| Formula | Symmetry | Case | Method | Remark | Result |
|---|---|---|---|---|---|
| SiO2/4H-SiC(1-100) interface | - | O atom (bonded to 2 Si at 1.65 Å with an angle of 116°; bonded to the added Si; 1.6 Å into the amorphous SiO2 from the interface) at Si on C's site (charge 0; 0.2 Å into the amorphous SiO2 from the interface) in a stack | HSE06 ΔSCF | atoms' shifts narrowly missed their lab check; one small model of the interface | O 1s core-level shift with respect to the mean binding energy in the interior of a-SiO2 without the defect -0.87 eV |
| amorphous ternary oxide containing indium and gallium in a mole ratio of 1 to 2 | - | O atom (of a hydroxyl; neighbours Ga at 1.88 Å (which has 4 O), Ga at 1.91 Å (5 O); H at 0.984 Å; 0.98 Å from the defect) at interstitial H (charge +1; as a hydroxyl; nearest metals Ga at 2.6 Å, Ga at 2.6 Å, Ga at 2.7 Å, Ga at 3.1 Å and In at 3.3 Å) | HSE06 ΔSCF on r2SCAN geometries | a learned potential made the glass; includes a lasting rearrangement of the glass; without the cell's charged background, about 0.2 eV higher per unit of positive charge | O 1s core-level shift (CLS) from the mean O binding energy in the pristine film 1.64 eV |
| amorphous ternary oxide containing indium and gallium in a mole ratio of 2 to 1 | - | O atom (neighbours In at 2.04 Å (which has 5 O), In at 2.15 Å (6 O), In at 2.31 Å (6 O)), defect-free, quenched sample 3 | LAK ΔSCF on r2SCAN geometries | not checked against measurements; a learned potential made the glass | O 1s core-level shift (CLS) from the mean O binding energy in the pristine film -0.45 eV |
| amorphous In-Ga-Zn oxide (In:Ga:Zn = 2:1:2) | - | O atom (of a hydroxyl; neighbours Ga at 1.82 Å (which has 4 O), Zn at 1.99 Å (4 O); H at 1.000 Å; 1.0 Å from the defect) at interstitial H (charge -1; as a hydroxyl; nearest metals Ga at 2.3 Å, Zn at 2.4 Å, In at 2.9 Å, Zn at 3.1 Å and In at 3.3 Å) | r2SCAN ΔSCF | a learned potential made the glass; the structure isn't a minimum in HSE06; metals trap two of the electrons, and in HSE06 such forms are almost never as stable as charge +1; includes a lasting rearrangement of the glass; without the cell's charged background, about 0.2 eV higher per unit of positive charge | O 1s core-level shift (CLS) from the mean O binding energy in the pristine film 1.22 eV |
| amorphous HfO2 on amorphous SiO2 | - | O atom (bonded to 3 Hf at 2.06 to 2.22 Å; 2.2 Å from the defect's centre; 2.2 Å into the amorphous HfO2 from the interface) at an O vacancy with added H (charge +1; 1.2 Å into the amorphous HfO2 from the interface) in a stack | HSE06 ΔSCF | atoms' shifts narrowly missed their lab check; one small model of the interface | defect-induced shift in the O 1s binding energy of the same atom 0.38 eV |
| amorphous indium gallium zinc oxide with an atomic ratio of In:Ga:Zn = 3:1:1 | - | O atom (of a hydroxyl; neighbours Zn at 2.01 Å (which has 4 O), In at 2.12 Å (4 O), Zn at 2.18 Å (5 O); H at 1.013 Å; 1.01 Å from the defect) at interstitial H (charge -1; as a hydroxyl; nearest metals In at 2.3 Å, Zn at 2.3 Å, Zn at 2.6 Å, In at 2.7 Å and In at 2.8 Å) | LAK ΔSCF on r2SCAN geometries | a learned potential made the glass; it may ionize in a larger cell; metals trap two of the electrons, and in HSE06 such forms are almost never as stable as charge +1; without the cell's charged background, about 0.2 eV higher per unit of positive charge | O 1s core-level shift (CLS) from the mean O binding energy in the pristine film 1.57 eV |
| Al2O3 film on the GaN(0001) substrate | - | O atom (bonded to 3 Al at 1.79 to 1.85 Å; 2.5 Å from the defect's centre; 1.0 Å into the amorphous Al2O3 from the interface at the N face (000-1) of GaN) at an N vacancy (charge +3; 0.9 Å into the GaN from the interface at the N face (000-1) of GaN) in a stack | HSE06 ΔSCF | atoms' shifts narrowly missed their lab check; one small model of the interface; the glass has partly ordered | O 1s core-level shift with respect to the mean binding energy in the interior of a-Al2O3 without the defect 1.91 eV |
| amorphous Ga-Zn oxide (Ga:Zn = 1:5) | - | random atom, defect-free | LAK ΔSCF on r2SCAN geometries | not checked against measurements; a learned potential made the glass | XPS binding-energy shift of O 1s from the oxygen average in the defect-free film (highest value among 56 sites) 0.92 eV; 1-sigma scatter of the oxygen 1s core-electron binding energy shift (ΔCEBE) across 56 sites 0.31 eV; average O 1s BE shift for the 3 sites with 2 Ga and 1 Zn nearest neighbors (vs. the O mean in the defect-free film) 0.45 eV; average O 1s BE shift for the 6 sites with 1 Ga and 2 Zn nearest neighbors (vs. the O mean in the defect-free film) -0.09 eV; average O 1s BE shift for the 22 sites with 1 Ga and 3 Zn nearest neighbors (vs. the O mean in the defect-free film) 0.23 eV; ΔEB(O 1s) relative to the O average in the defect-free film (mean of the 24 sites coordinated to 4 Zn) -0.02 eV |
| amorphous indium gallium zinc oxide with an atomic ratio of In:Ga:Zn = 1:1:2 | - | O atom (neighbours Ga at 1.93 Å (which has 4 O), Zn at 1.97 Å (3 O), Zn at 1.99 Å (4 O), Zn at 2.05 Å (4 O); 2.57 Å from the defect) at an O vacancy holding one H (charge +1; as H on metal; the missing O was bonded to 2 In and 2 Zn; nearest metals Zn at 1.7 Å, In at 2.2 Å, In at 2.5 Å, Zn at 2.7 Å and Ga at 3.2 Å) | LAK ΔSCF on r2SCAN geometries | not checked against measurements; a learned potential made the glass; without the cell's charged background, about 0.2 eV higher per unit of positive charge | O 1s core-level shift (CLS) from the mean O binding energy in the pristine film 0.97 eV |
| HZO | Pc | pair made of a substitutional Ta impurity at the Hf site and a substitutional Si impurity at the Hf site (Ta_{Hf}–Si_{Hf}), polar orthorhombic phase, Hf and Zr in alternate (001) planes, charge -1, atom: O with 1 Ta at 1.93 Å, 2 Zr at 2.12 to 2.22 Å and 1 O at 2.44 Å, 1.9 Å from the defect | r2SCAN ΔSCF | such values missed their lab check | O 1s XPS chemical shift vs. the equivalent site in the defect-free crystal -0.65 eV; O 1s XPS chemical shift vs. the mean of all oxygen sites in the defect-free crystal -0.42 eV; initial-state contribution to the O 1s core-level shift relative to the same site in the perfect crystal -0.40 eV; final-state contribution to the O 1s core-level shift relative to the same site in the perfect crystal -0.25 eV |
| hydroxylated hexagonal La2O3(0001) (10.0 OH/nm²) | - | O atom (in C7H12NOZr; bonded to H and Zr; accepting 2 H bonds from O) of the adsorbed product of the step O-Zr(C5H5)(NMe2)2* + H2O → O-Zr(C5H5)(NMe2)(OH)* + HNMe2 (earlier: ZrCp(NMe2)3 binds at O-H and loses NMe2 as HNMe2), coverage 0.83 per nm² | HSE06 ΔSCF on r2SCAN+rVV10 geometries | not checked against measurements; one of several forms of this termination; the surface is metastable, as it has a lower form; the product may have lower forms; a little less sure, as it converged slowly | O 1s XPS peak shift in binding energy, referenced to O with 2 bonded H neighbours in H2O vapour -5.40 eV |
| amorphous indium gallium zinc oxide with an atomic ratio of In:Ga:Zn = 1:4:1 | - | O atom (neighbours Ga at 1.82 Å (which has 4 O), Ga at 1.87 Å (5 O), Zn at 1.94 Å (4 O)), defect-free, quenched sample 6 | HSE06 ΔSCF on r2SCAN geometries | not checked against measurements; a learned potential made the glass | O 1s core-level shift (CLS) from the mean O binding energy in the pristine film -0.27 eV |
| bilayer of a-ZrO2 on top of a-Al2O3 | - | O atom (bonded to 3 Zr at 1.99 to 2.64 Å; 1.6 Å from the defect's centre; 3.4 Å into the amorphous ZrO2 from the interface) at an O vacancy (charge +2; 4.2 Å into the amorphous ZrO2 from the interface) in a stack | r2SCAN ΔSCF on HSE06 geometries | atoms' shifts narrowly missed their lab check; one small model of the interface; includes a wider rearrangement of the stack; atoms move off their sites | O 1s core-level shift with respect to the mean binding energy in the interior of a-ZrO2 without the defect -0.03 eV |
| amorphous Ga2O3 | - | O atom (of those within 4 Å) whose 1s level changes most at an O vacancy holding one H (charge +1) | HSE06 ΔSCF on r2SCAN geometries | not checked against measurements; a learned potential made the glass; without the cell's charged background, about 0.2 eV higher per unit of positive charge; some sites include a lasting rearrangement of the glass | average O 1s chemical shift from the mean oxygen binding energy in the defect-free film (24 sites) 0.41 eV; lowest of 24 site-resolved oxygen 1s binding-energy shifts, with the oxygen mean in the defect-free film taken as zero -1.06 eV; XPS binding-energy shift of O 1s from the oxygen average in the defect-free film (highest value among 24 sites) 1.24 eV |
| W(110), with half a layer of O in threefold hollows (2×1) | - | O atom (in OH; bonded to H, and to 3 W of the surface) of the adsorbed product of the step H2O → OH* + H* (H2O dissociates at a bond to H), coverage 0.88 per nm² | PBEsol ΔSCF on r2SCAN+rVV10 geometries | not checked against measurements; the product may have lower forms | O 1s BE shift from O with 2 bonded H neighbors in H2O vapor (WF of the adsorbate-free surface added) -2.19 eV |
| HfO2/SiO2 on Si(001) | - | O atom (bonded to 2 Si at 1.60 Å with an angle of 152°; 2.6 Å from the defect's centre; 2.9 Å into the amorphous SiO2 from the SiO2/HfO2 interface nearest the channel's upper face) at interstitial O (charge 0; 1.1 Å into the amorphous SiO2 from the Si/SiO2 interface at the channel's upper face) in a stack | PBEsol ΔSCF on HSE06 geometries | atoms' shifts narrowly missed their lab check; one small model of the interface; atoms move off their sites | ΔBE of O 1s (reference: mean line inside the a-SiO2 on top of the channel, defect absent) -0.03 eV; initial-state effect on the O 1s core-level shift relative to the mean O 1s line of pristine amorphous SiO2 on the channel's upper face -0.21 eV; final-state contribution to the O 1s core-level shift, referenced to the mean line in the defect-free amorphous SiO2 on the channel's upper face 0.18 eV |
| amorphous In-Zn oxide (In:Zn = 2:1) | - | O atom (of a hydroxyl; neighbours Zn at 1.99 Å (which has 4 O), In at 2.15 Å (5 O), Zn at 2.32 Å (5 O); H at 0.987 Å; 0.99 Å from the defect) at interstitial H (charge +1; as a hydroxyl; nearest metals Zn at 2.3 Å, Zn at 2.4 Å, In at 2.7 Å, Zn at 2.9 Å and In at 2.9 Å) | HSE06 ΔSCF on r2SCAN geometries | a learned potential made the glass; without the cell's charged background, about 0.2 eV higher per unit of positive charge | O 1s core-level shift (CLS) from the mean O binding energy in the pristine film 1.82 eV |
| amorphous ternary oxide containing indium and zinc in a mole ratio of 5 to 1 | - | O atom (of a hydroxyl; neighbours In at 2.17 Å (which has 5 O), In at 2.25 Å (6 O), In at 2.28 Å (6 O); H at 0.995 Å; 0.99 Å from the defect) at interstitial H (charge -1; as a hydroxyl; nearest metals In at 2.6 Å, In at 2.6 Å, In at 2.7 Å, Zn at 2.9 Å and In at 2.9 Å) | LAK ΔSCF on r2SCAN geometries | a learned potential made the glass; it may ionize in a larger cell; metals trap two of the electrons, and in HSE06 such forms are almost never as stable as charge +1; includes a lasting rearrangement of the glass; without the cell's charged background, about 0.2 eV higher per unit of positive charge | O 1s core-level shift (CLS) from the mean O binding energy in the pristine film 1.76 eV |
| gaseous dimethyl ether (Me2O) | - | O atom (bonded to 2 C), isolated molecule | all-electron r2SCAN ΔSCF on r2SCAN+rVV10 geometries | - | O 1s XPS peak shift in binding energy, referenced to O with 2 bonded H neighbours in H2O vapour -1.26 eV |
| amorphous Al2O3 on amorphous In3GaZn2O8 | - | O atom (bonded to 1 W at 1.78 Å and 1 Zn at 2.15 Å with an angle of 102°; bonded to the added W; 6.3 Å into the amorphous In3GaZn2O8 from the other interface) at W on In's site with added H (charge +3; spin moment 1 μB; 7.0 Å into the amorphous In3GaZn2O8 from the interface) in a stack | PBEsol ΔSCF on HSE06 geometries | atoms' shifts narrowly missed their lab check; one small model of the interface; the mean of any spin-split line; includes a wider rearrangement of the stack | defect-induced shift in the O 1s binding energy of the same atom 1.71 eV |
| hydroxylated monoclinic HfO2(-111), with 2.3 terminal OH, 2.3 bridging OH and 2.3 H2O per nm² | - | O atom (bonded to H and C; donating an H bond to O) of intact adsorbed acetic acid, coverage 0.76 per nm² | HSE06 ΔSCF on r2SCAN+rVV10 geometries | not checked against measurements; at best metastable, as a reacted form is lower | O 1s core-level shift (CLS) from the O with H and C as bonded neighbors in an isolated AcOH molecule -2.06 eV |
| amorphous indium gallium zinc oxide with an atomic ratio of In:Ga:Zn = 4:1:1 | - | O atom (neighbours In at 2.23 Å (which has 6 O), In at 2.23 Å (6 O), In at 2.23 Å (6 O)), defect-free, quenched sample 7 | LAK ΔSCF on r2SCAN geometries | not checked against measurements; a learned potential made the glass | O 1s core-level shift (CLS) from the mean O binding energy in the pristine film -0.82 eV |
| amorphous indium gallium zinc oxide with an atomic ratio of In:Ga:Zn = 1:3:6 | - | O atom (neighbours Zn at 1.93 Å (which has 2 O), Zn at 1.95 Å (4 O), Zn at 1.98 Å (4 O), Zn at 2.04 Å (4 O); 2.88 Å from the defect) at an O vacancy holding one H (charge -1; as H on metal; the missing O was bonded to 1 Ga and 3 Zn; nearest metals Zn at 1.5 Å, Ga at 1.7 Å, Zn at 2.0 Å, Zn at 2.3 Å and Ga at 3.4 Å) | HSE06 ΔSCF on r2SCAN geometries | not checked against measurements; a learned potential made the glass; metals trap two of the electrons, and in HSE06 such forms are almost never as stable as charge +1; without the cell's charged background, about 0.2 eV higher per unit of positive charge | O 1s core-level shift (CLS) from the mean O binding energy in the pristine film -0.95 eV |
| amorphous ternary oxide containing gallium and zinc in a mole ratio of 1 to 2 | - | O atom (neighbours Ga at 1.86 Å (which has 5 O), Zn at 1.97 Å (4 O), Zn at 1.99 Å (4 O), Zn at 2.28 Å (3 O); 2.77 Å from the defect) at interstitial H (charge -1; as H on metal; nearest metals Zn at 1.6 Å, Ga at 2.9 Å, Zn at 3.0 Å, Zn at 3.2 Å and Ga at 3.4 Å) | HSE06 ΔSCF on r2SCAN geometries | not checked against measurements; a learned potential made the glass; usually not the lowest form at this charge; without the cell's charged background, about 0.2 eV higher per unit of positive charge | O 1s core-level shift (CLS) from the mean O binding energy in the pristine film -0.23 eV |
| HfO2/SiO2 on Si0.5Ge0.5(001) strained to Si | - | O atom (bonded to 2 Si at 1.62 to 1.64 Å with an angle of 150°; 2.0 Å from the defect's centre; at the Si0.5Ge0.5/SiO2 interface at the channel's lower face) at a Si dangling bond (backed by one Ge, one O and one Si) with added F (charge 0; 0.2 Å into the amorphous SiO2 from the Si0.5Ge0.5/SiO2 interface at the channel's lower face) in a stack | HSE06 ΔSCF | atoms' shifts narrowly missed their lab check; one small model of the interface; the alloy is an ordered stand-in | defect-induced shift in the O 1s binding energy of the same atom 0.15 eV |
| hydroxyl-covered wurtzite-type ZnO(0001) bearing 5.6 bridge-bonded OH groups per square nanometer | - | O atom (in C2H5OZn; bonded to C and Zn, and to Zn of the surface) of the adsorbed product of the step O-ZnEt* + H2O2 → O-Zn(OEt)* + H2O (earlier: ZnEt2 binds at O-H and loses Et as C2H6), coverage 0.92 per nm² | PBEsol ΔSCF on r2SCAN+rVV10 geometries | not checked against measurements; the slab has an unscreened polarization field; the product may have lower forms | ΔBE(O 1s) vs. O bonded to H and O in H2O2(g) -6.67 eV |
| α-cristobalite SiO2(101) with 4.9 Q³ silanols/nm² | - | O atom (in C9H24N3O3Zr; bonded to H and O) of the adsorbed product of the step O-Zr(NEtMe)3* + O3 → O-Zr(NEtMe)2(NMeCHMe-OOOH)* (earlier: Zr(NEtMe)4 binds at O-H and loses NEtMe as HNEtMe), coverage 0.61 per nm² | HSE06 ΔSCF on r2SCAN+rVV10 geometries | not checked against measurements; the product may have lower forms; less sure, as electrons probably drifted into a level that the hole pulls down | ΔBE(O 1s) vs. O bonded to O in O3(g) -2.13 eV |
| bilayer of a-HfO2 on top of a-InGaZnO4 | - | O atom (bonded to 1 In at 2.07 Å, 1 Hf at 2.07 Å and 2 Zn at 2.18 to 2.25 Å; bonded to the added Hf; 2.5 Å into the amorphous InGaZnO4 from the interface) at Hf on Ga's site with added H (charge +2; 2.3 Å into the amorphous InGaZnO4 from the interface) in a stack | r2SCAN ΔSCF on HSE06 geometries | atoms' shifts narrowly missed their lab check; one small model of the interface; includes a wider rearrangement of the stack | defect-induced shift in the O 1s binding energy of the same atom 0.79 eV |
| bilayer of a-HfO2 on top of a-InGaZn4O7 | - | O atom (bonded to 1 H at 0.99 Å and 3 Hf at 2.14 to 2.40 Å; bonded to the added H; 2.6 Å into the amorphous HfO2 from the interface) at interstitial H (charge +1; 1.8 Å into the amorphous HfO2 from the interface) in a stack | r2SCAN ΔSCF on HSE06 geometries | atoms' shifts narrowly missed their lab check; one small model of the interface | defect-induced shift in the O 1s binding energy of the same atom 2.11 eV |
| Al2O3 on Si(001) | - | O atom (bonded to 1 H at 0.99 Å and 2 Al at 1.78 to 1.79 Å; bonded to the added H; 2.1 Å into the amorphous Al2O3 from the interface) at interstitial H (charge +1; 1.5 Å into the amorphous Al2O3 from the interface) in a stack | HSE06 ΔSCF | atoms' shifts narrowly missed their lab check; one small model of the interface | defect-induced shift in the O 1s binding energy of the same atom 3.95 eV |
| amorphous ternary oxide containing indium and zinc in a mole ratio of 1 to 1 | - | O atom (neighbours Zn at 2.06 Å (which has 4 O), Zn at 2.17 Å (5 O), In at 2.22 Å (6 O), In at 2.29 Å (6 O), In at 2.29 Å (6 O)), defect-free, quenched sample 6 | HSE06 ΔSCF on r2SCAN geometries | not checked against measurements; a learned potential made the glass | O 1s core-level shift (CLS) from the mean O binding energy in the pristine film -0.16 eV |
| amorphous In-Ga oxide (In:Ga = 3:1) | - | O atom (neighbours Ga at 1.89 Å (which has 4 O), Ga at 1.97 Å (4 O), In at 2.23 Å (6 O), In at 2.43 Å (5 O); 3.97 Å from the defect) at an O vacancy (charge +2; the missing O was bonded to 2 In and 2 Ga; nearest metals Ga at 2.0 Å, Ga at 2.1 Å, In at 2.6 Å, In at 2.7 Å and In at 3.6 Å) | HSE06 ΔSCF on r2SCAN geometries | not checked against measurements; a learned potential made the glass; without the cell's charged background, about 0.2 eV higher per unit of positive charge | O 1s core-level shift (CLS) from the mean O binding energy in the pristine film 1.08 eV |